First-principles data

DFT-LDA predicts that HfTiO4 (P21/m, monoclinic) (remark: doubtful) has a hole effective mass mh* harmonically averaged over directions of 1.588 m_0.
DFT (PBE) predicts that Zr3TiO8 (I-42m, tetragonal) has a hole effective mass mh* harmonically averaged over directions of 1.701 m_0.
r2SCAN+rVV10 gives SnPtS4 (P-3m1, trigonal) (-1% equibiaxial strain in (0001)) a hole effective mass mh* harmonically averaged over directions of 0.972 m_0, an energy relative to the unstrained structure of 2.580 meV/atom and an average in-plane stress (σxx + σyy)/2 (tensile > 0) of -1.988 GPa.
DFT (PBE) gives MgZnAl4O8 (F-43m) (+1.5% biaxial strain in the (001) plane) a hole effective mass mh* harmonically averaged over directions of 1.060 m_0, an energy relative to the unstrained structure of 3.230 meV/atom and an average in-plane stress (σxx + σyy)/2 (tensile > 0) of 3.630 GPa.
PBE+D3(BJ) gives Mo2Se3Te (P3m1, trigonal) (-0.75% equibiaxial strain in (0001)) a hole effective mass mh* harmonically averaged over directions of 1.295 m_0, an energy relative to the unstrained structure of 1.515 meV/atom and an average in-plane stress (σxx + σyy)/2 (tensile > 0) of -1.576 GPa.
r2SCAN meta-GGA predicts that WMoO6 (P4cc, tetragonal) (-2.25% equibiaxial strain in (001), other strain components zero) has a hole effective mass mh* harmonically averaged over directions of 1.064 m_0, an energy relative to the unstrained structure of 10.53 meV/atom and an average in-plane stress (σxx + σyy)/2 (tensile > 0) of -5.579 GPa.
TPSS predicts that Mg2GeSiO6 (Cc, monoclinic) (ε = +3.6% along [010], all other strain components zero) (remark: doubtful) has a hole effective mass mh* harmonically averaged over directions of 4.137 m_0.
DFT-LDA gives MnS (Cmc21, orthorhombic) (under uniaxial strain of +0.75% in the [100] direction) a hole effective mass mh* harmonically averaged over directions of 1.228 m_0 and a largest atomic spin magnetic moment of 3.714 μB. Experimentally, unstrained MnS (α, Fm-3m) has an ordered moment of 5 μB (for Mn, 4.2 K).
DFT (PBEsol) predicts that Al2InGaO6 (P-3m1, trigonal) has a hole effective mass mh* harmonically averaged over directions of 1.374 m_0.
WC predicts that Sr2TiPbO6 (Fm-3m, cubic) has a hole effective mass mh* harmonically averaged over directions of 1.189 m_0, a Hill-averaged shear modulus GH of 70.52 GPa, a VRH Young's modulus of 183.4 GPa, an elastic constant C11 of 296.4 GPa and an elastic constant C12 of 81.18 GPa.
r2SCAN meta-GGA gives HfSnSi2O8 (P2, monoclinic) (remark: doubtful) a hole effective mass mh* harmonically averaged over directions of 2.382 m_0.
DFT (PBE) gives MgZn2O3 (P63mc, hexagonal) (+1% equibiaxial strain in (10-10)) a hole effective mass mh* harmonically averaged over directions of 0.934 m_0, an energy relative to the unstrained structure of 1.291 meV/atom and an average in-plane stress (σxx + σyy)/2 (tensile > 0) of 1.770 GPa.